First-principles data

crystal, space group, theory, result, experimental value
BP, P-3m1, DFT-r2SCAN, density 2.97 g/cm3; formation energy with respect to competing phases 93 meV atom⁻¹; cohesion energy 5.18 eV per atom; D(EF) 0.09 per eV per atom, "BP (sphalerite, F-43m): density 2.9 g/cm³ (low-temperature form); BP (zincblende, F-43m): cohesive energy 5.2 eV per atom"
AgWF8, "P4/nmm, tetragonal", r2SCAN+U, density 3.30 g/cm3; formation energy with respect to competing phases 59 meV atom⁻¹, -
AuIn2, "P-3m1, trigonal", DFT-PBE, density 8.55 g/cm3; formation energy with respect to competing phases 83 meV atom⁻¹; cohesion energy 2.72 eV per atom; D(EF) 0.40 per eV per atom, AuIn2 (Fm-3m): density 10.3 g/cm³
NiNbTe2, "Pmna, orthorhombic", DFT-PBE, density 6.90 g/cm3; formation energy with respect to competing phases -38 meV atom⁻¹; cohesion energy 4.59 eV per atom; D(EF) 0.62 per eV per atom, -
ScZrCr4, P-3m1, DFT-r2SCAN, density 5.49 g/cm3; formation energy with respect to competing phases 144 meV atom⁻¹; cohesion energy 3.80 eV per atom; D(EF) 0.88 per eV per atom, -
n = 3 Ruddlesden–Popper Sr4Ti3O10, -, DFT-PBE, density 4.95 g/cm3; formation energy with respect to competing phases 0 meV atom⁻¹; cohesion energy 6.25 eV per atom, -
LiBaNbS4, "I-4, tetragonal", DFT-PBE, density 3.15 g/cm3; formation energy with respect to competing phases 7 meV atom⁻¹; cohesion energy 4.64 eV per atom, -
Fe2MoO5(OH), "P1, triclinic", r2SCAN+U, density 4.16 g/cm3; formation energy with respect to competing phases 80 meV atom⁻¹, -
LuPtGe, P-6m2, DFT-r2SCAN, density 13.08 g/cm3; formation energy with respect to competing phases 48 meV atom⁻¹; cohesion energy 5.76 eV per atom; D(EF) 0.36 per eV per atom, -
Mn3Se4, "Fd-3m, cubic", DFT-r2SCAN, density 5.08 g/cm3; formation energy with respect to competing phases 29 meV atom⁻¹; cohesion energy 3.63 eV per atom; D(EF) 0.39 per eV per atom, -
vacancy-ordered double perovskite Rb2MnCl6, -, DFT-PBE, density 2.80 g/cm3; formation energy with respect to competing phases -112 meV atom⁻¹; cohesion energy 3.04 eV per atom, -
LuMgRhSn, "F-43m, cubic", DFT-PBE, density 9.13 g/cm3; formation energy with respect to competing phases 141 meV atom⁻¹; cohesion energy 4.15 eV per atom, -